Simulation summary

With PBEsol, we obtain for LaAg2O4 (space group C2/c) an a of 8.550 angstrom, a lattice parameter b of 10.33 angstrom and a c-axis length of 6.046 angstrom.
With PBEsol, we obtain for Hg substituting for In (site 2 of 3) in YSc3In3N7 (space group Cm) (1 in 9) a substitution energy E_sub of 2.90 eV.